orthorhombic AgAsGa2Se2 (F222, No. 22)
functional: GGA-PBEsol
bulk modulus B0: 62 GPa

trigonal Ag2InO4Sc (P-3m1, No. 164)
functional: HSE
E_f: -1.74 eV atom⁻¹